First-principles data

ADP (force field) run on rhombohedral Ta7Cu6 (R-3m, No. 166) finished: Voigt–Reuss–Hill shear modulus = 38.55 GPa, isotropic Young's modulus in the Voigt–Reuss–Hill (VRH) scheme = 108.4 GPa, elastic constant C11 = 234.8 GPa, elastic constant C12 = 143.1 GPa, elastic constant C13 = 151.9 GPa, elastic constant C33 = 448.8 GPa
SG4 run on CdHg5S2Te4 (P3m1) finished: Voigt–Reuss–Hill shear modulus = 13.43 GPa, isotropic Young's modulus in the Voigt–Reuss–Hill (VRH) scheme = 36.60 GPa, elastic constant C11 = 66.23 GPa, elastic constant C12 = 34.30 GPa, elastic constant C13 = 30.92 GPa, elastic constant C33 = 74.42 GPa